Calculated properties

1. β-silicon nitride (P6_3/m, #176), Mg–Si complex (Mg_Si–Si_N), charge +1, Cs symmetry: HSE06 at r2SCAN's lattice d_min(Si–N) at the defect 1.875 Å